First-principles data

hybrid DFT (HSE06) run on Al2Ga3Zr3 (space group Pmmm), -0.75% biaxial strain parallel to (100) finished: average DOS within approximately ±0.2 eV of the Fermi level = 0.368 states/eV per atom, elastic strain energy = 0.708 meV per atom, mean in-plane stress σ∥ (positive = tensile) = -1.275 GPa
DFT-PBEsol run on Ca2CrO4 (space group I4/mmm) finished: cell volume per atom = 11.4 Å³ per atom
PBEsol+DMFT run on Pb2FeWO6 (space group Fm-3m) finished: largest screened d-shell local moment in the paramagnetic phase = 3.810 μB, max. d-shell μ_inst = 3.846 μB
DFT-PBEsol run on Cs4F10TiV (space group C2/m) finished: magnetic moment per atom = 0.19 μB/atom
PBEsol+D3 run on C20H12Br2N4O4 (space group Cc) (remark: doubtful: it includes the strain energy of another functional's geometry) finished: heat of formation = -0.10 eV/atom
MS2 run on Br6CdSi (space group R-3) finished: me* = 0.37 m0
DFT (LDA) run on Y2Cu2S (space group P-6m2) (remark: doubtful: it includes the strain energy of another functional's geometry) finished: heat of formation = -0.92 eV/atom
DFT-PBEsol run on RbTe3 (space group C2/m), fixed KTe3 cell finished: ⟨dNN⟩ = 3.019 angstrom, mean distance d_avg of the 9 nearest atoms from the Rb site = 3.780 angstrom
rSCAN run on C3GeSi2 (space group Cm), -0.8% biaxial strain parallel to (100) finished: calculated min. direct gap = 1.975 eV
DFT (r2SCAN) run on GeLiNaO6Te (space group R3), -1% biaxial strain parallel to (0001) (remark: doubtful) finished: hole conductivity effective mass (directional harmonic mean) = 5.405 m0
DFT-PBEsol run on VGa (space group Cmcm) finished: cell volume per atom = 13.7 Å³ per atom
hybrid DFT (HSE06) run on AuPd2W (space group R-3m) finished: frequency of the lowest Γ-point optical mode (negative values denote imaginary frequencies) = 48.30 1/cm
DFT-PBEsol run on As2GaIn3Sb2 (space group Pmm2), uniaxial [010] strain of +1% finished: elastic strain energy = 0.512 meV per atom, longitudinal stress in uniaxial tension (+) or compression (−) = 0.688 GPa
DFT (r2SCAN) run on CrIr6Ru2 (space group C2/m), -0.8% biaxial strain parallel to (001) finished: cell volume per atom = 13.6 Å³ per atom
hybrid DFT (HSE06) run on Br6MgSn (space group P312) finished: calculated min. direct gap = 1.703 eV, polycrystalline shear modulus in the Voigt-Reuss-Hill approximation = 14.60 GPa, VRH Young's modulus = 37.33 GPa, second-order elastic constant C11 = 46.44 GPa, second-order elastic constant C12 = 18.32 GPa, second-order elastic constant C13 = 17.23 GPa
DFT (r2SCAN) run on Ag2GeS3 (space group Cc) finished: me* = 0.14 m0